Simulation summary

Sc₃HfCo₄ (space group Pmmm, no. 47), +0.75% biaxial strain in the (001) plane by PBEsol -> magnetic moment 0.16 μ_B/atom
NbFe₃ (space group Pm3̄m, no. 221), on the lattice of VFe3 by r2SCAN+SOC -> magnetic moment 0.77 μ_B/atom
BaInVF₆ (space group P3m1, no. 156), spins parallel by HSE12 -> magnetic moment 0.22 μ_B/atom
Na2IrF6 (space group P-31m), at 15 GPa by rev-vdW-DF2 -> magnetic moment 0.11 μ_B/atom
Ba₂UMnO₆ (space group Fm3̄m, no. 225) by TPSSh -> magnetic moment 0.50 μ_B/atom
RhFeBi₂O₈ (space group Cmmm, no. 65) by r²SCAN -> magnetic moment 0.42 μ_B/atom
CrRh₂Se₄ (space group C2/m, no. 12), spins 120° spiral by LDA -> magnetic moment 0.00 μ_B/atom
WFe₂Ni (space group P4/mmm, no. 123), +1.6% biaxial strain in the (001) plane, other dimensions held by PBEsol+SOC -> magnetic moment 0.44 μ_B/atom
Nd₂MnO₄ (space group I4/mmm, no. 139), on the lattice of Nd2CuO4 by HSE06 -> magnetic moment 1.29 μ_B/atom
V₃Mn₄Ga (space group Pmmm, no. 47) by rVV10 (remark: doubtful) -> magnetic moment 0.23 μ_B/atom
C10H12Br2CuN4O2 (space group P-1), at 4 GPa by PBEsol+SOC -> magnetic moment 0.03 μ_B/atom
MnFeZn₄ (space group Immm, no. 71) by r²SCAN -> magnetic moment 1.03 μ_B/atom